Simulation summary

When Au(111) [Fm-3m] on top of Mo₂C(010) [Pbcn] is calculated with r2SCAN+rVV10, the work of separation is 3.17 J/m², the shortest distance across is 2.21 Å and the contact potential is 0.770 eV.